First-principles data

Calculations on monoclinic Na2IrO4 (P21/c, no. 14) with r2SCAN+rVV10 (remark: the magnetic order is undecided) yield a largest atomic moment of 0.88 μB, a magnetisation of 0.00 T, a size of the spin polarisation at Fermi level of 0.0 % and a lead of parallel spins over the best other order of -1.2 meV per magnetic atom. With r2SCAN+U+rVV10, we obtain for monoclinic WTcCl6 (C2/m, no. 12) a largest atomic moment of 1.89 μB, a magnetisation of 0.00 T and a lead of parallel spins over the best other order of -17 meV per magnetic atom. With GGA-PBE, we obtain for LiMnCoNi (F-43m) a largest atomic moment of 2.41 μB, a magnetisation of 0.86 T, a size of the spin polarisation at Fermi level of 73 % and a lead of parallel spins over the best other order of 20 meV per magnetic atom. Calculations on rhombohedral MnBr3 (manganese(III) bromide) (R-3c, no. 167) with r2SCAN+rVV10 yield a largest atomic moment of 3.92 μB, a magnetisation of 0.46 T, a size of the spin polarisation at Fermi level of 100 % and a lead of parallel spins over the best other order of 32 meV per magnetic atom. Calculations on rhombohedral Ba3Re2O9 (R-3m, no. 166) with r²SCAN (remark: the magnetic order is undecided) yield a largest atomic moment of 0.37 μB, a magnetisation of 0.12 T, a size of the spin polarisation at Fermi level of 65 % and a lead of parallel spins over the best other order of 0.0 meV per magnetic atom. Calculations on rhombohedral CoMnFe2O6 (R3, no. 146) with r2SCAN+U yield a largest atomic moment of 3.90 μB, a magnetisation of 0.00 T and a lead of parallel spins over the best other order of -112 meV per magnetic atom. Calculations on orthorhombic CuPtO2 (Pmna, no. 53) with GGA-PBE yield a largest atomic moment of 0.43 μB, a magnetisation of 0.00 T and a lead of parallel spins over the best other order of -38 meV per magnetic atom. With r²SCAN, we obtain for K2FeO3 (C2/c) a largest atomic moment of 2.87 μB, a magnetisation of 0.00 T and a lead of parallel spins over the best other order of -108 meV per magnetic atom. Calculations on orthorhombic UBC (uranium boron carbide) (Cmcm, no. 63) with r²SCAN yield a largest atomic moment of 1.00 μB, a magnetisation of 0.00 T and a size of the spin polarisation at Fermi level of 0.0 %. Calculations on CuFe3O6 (R3) with r²SCAN yield a largest atomic moment of 3.70 μB, a magnetisation of 0.36 T and a lead of parallel spins over the best other order of -199 meV per magnetic atom. With GGA-PBE, we obtain for cubic MnCuGe (F-43m, no. 216) a largest atomic moment of 3.67 μB, a magnetisation of 0.96 T, a size of the spin polarisation at Fermi level of 43 % and a lead of parallel spins over the best other order of 124 meV per magnetic atom. Calculations on Na4Tl3FeO8 (C2/m) with r2SCAN+U yield a largest atomic moment of 4.02 μB, a magnetisation of 0.00 T and a lead of parallel spins over the best other order of -3 meV per magnetic atom.